DFT results

Q: What does EAM (force field) give for CoCu5Al (R3m)?
A: The lowest ω_opt(Γ) (< 0 if imaginary) is 36.85 1/cm.

Q: What does MACE-MPA-0 (machine-learned potential) give for HfTiSiGe (P21/m)?
A: The lowest ω_opt(Γ) (< 0 if imaginary) is 102.7 1/cm.

Task: estimate the SevenNet-0 (machine-learned potential) result for HfSc₂Mg (No. 166).
Answer: lowest ω_opt(Γ) (< 0 if imaginary) 54.04 1/cm

Q: What does DFT-PBEsol give for CuFe₃Sc₂ (No. 194)?
A: The lowest ω_opt(Γ) (< 0 if imaginary) is 111.8 1/cm.

Task: estimate the PET-OMat-S (machine-learned potential) result for AgPt₅Ca₆ (No. 65).
Answer: lowest ω_opt(Γ) (< 0 if imaginary) 21.09 1/cm

Task: estimate the DFT-PBEsol result for RhFe₂Ti (No. 216).
Answer: lowest ω_opt(Γ) (< 0 if imaginary) 219.4 1/cm

Task: estimate the DFT-PBEsol result for TiAl12 (Im-3).
Answer: lowest ω_opt(Γ) (< 0 if imaginary) 120.6 1/cm

Q: What does SevenNet-0 (machine-learned potential) give for Rh₆Mg₅Si (No. 65)?
A: The lowest ω_opt(Γ) (< 0 if imaginary) is 84.30 1/cm.

Q: What does PET-MAD-S 1.6 (machine-learned potential) give for AlAu₈Pd₂ (No. 12)?
A: The lowest ω_opt(Γ) (< 0 if imaginary) is 37.93 1/cm.

Task: estimate the PET-OMAD-S (machine-learned potential) result for MgHf3N (Cmcm).
Answer: lowest ω_opt(Γ) (< 0 if imaginary) 75.91 1/cm

Q: What does rVV10 give for MoCu₂Se₄ (No. 121)?
A: The lowest ω_opt(Γ) (< 0 if imaginary) is 72.09 1/cm.

Task: estimate the MEAM (force field) result for Pt₃Co₂ (No. 139).
Answer: lowest ω_opt(Γ) (< 0 if imaginary) 81.36 1/cm

Task: estimate the PET-OMat-S (machine-learned potential) result for CaMnRhP2 (I-4m2).
Answer: lowest ω_opt(Γ) (< 0 if imaginary) 171.1 1/cm

Task: estimate the PET-OMat-S (machine-learned potential) result for Ga₂ZnAuBa (No. 119).
Answer: lowest ω_opt(Γ) (< 0 if imaginary) 26.64 1/cm

Q: What does DFT-PBEsol give for Ti2Ta4Nb (P-1)?
A: The lowest ω_opt(Γ) (< 0 if imaginary) is 67.10 1/cm.

Q: What does SevenNet-0 (machine-learned potential) give for Ag₂GeTe₃ (No. 44)?
A: The lowest ω_opt(Γ) (< 0 if imaginary) is 23.22 1/cm.

Task: estimate the PET-MAD-S 1.6 (machine-learned potential) result for La₅PSb₄ (No. 139).
Answer: lowest ω_opt(Γ) (< 0 if imaginary) 37.44 1/cm

Task: estimate the DFT-PBEsol result for CuW₄Ta₅ (No. 123).
Answer: lowest ω_opt(Γ) (< 0 if imaginary) 42.61 1/cm

Task: estimate the MACE-MPA-0 (machine-learned potential) result for AlCuPt (No. 164).
Answer: lowest ω_opt(Γ) (< 0 if imaginary) 54.77 1/cm

Task: estimate the DFT-PBEsol result for Mo₃W₄ (No. 160).
Answer: lowest ω_opt(Γ) (< 0 if imaginary) 140.3 1/cm

Q: What does DFT-PBEsol give for V₂HfP (No. 63)?
A: The lowest ω_opt(Γ) (< 0 if imaginary) is 106.7 1/cm.

Q: What does PET-OMat-S (machine-learned potential) give for SnCuRhTi (No. 216)?
A: The lowest ω_opt(Γ) (< 0 if imaginary) is 100.6 1/cm.

Q: What does PET-OMat-S (machine-learned potential) give for Zn₂CuY₃Mg₃ (No. 189)?
A: The lowest ω_opt(Γ) (< 0 if imaginary) is 81.53 1/cm.

Q: What does DFT-PBEsol give for RuLa₂Ca (No. 12)?
A: The lowest ω_opt(Γ) (< 0 if imaginary) is 39.09 1/cm.

Task: estimate the DFT-PBEsol result for Y2SnTe4 (C2/m).
Answer: lowest ω_opt(Γ) (< 0 if imaginary) 54.65 1/cm

Task: estimate the DFT-PBEsol result for AuNi₂PtSc₄ (No. 166).
Answer: lowest ω_opt(Γ) (< 0 if imaginary) 51.63 1/cm

Q: What does MACE-MPA-0 (machine-learned potential) give for V₂TiHfO₈ (No. 65)?
A: The lowest ω_opt(Γ) (< 0 if imaginary) is -107.8 1/cm.

Q: What does DFT-PBEsol give for Si₃CSn₂ (No. 8)?
A: The lowest ω_opt(Γ) (< 0 if imaginary) is 69.49 1/cm.

Task: estimate the PET-OMat-S (machine-learned potential) result for NiHf₄Ge₄ (No. 12).
Answer: lowest ω_opt(Γ) (< 0 if imaginary) 71.70 1/cm

Task: estimate the PET-OMat-S (machine-learned potential) result for Cu₃Pt₂Co₂ (No. 12).
Answer: lowest ω_opt(Γ) (< 0 if imaginary) 92.78 1/cm

Task: estimate the DFT-PBEsol result for BiCaS₂Cl (No. 12).
Answer: lowest ω_opt(Γ) (< 0 if imaginary) 35.39 1/cm

Q: What does MACE-MPA-0 (machine-learned potential) give for Ag3SiTe4 (I-42m)?
A: The lowest ω_opt(Γ) (< 0 if imaginary) is 34.04 1/cm.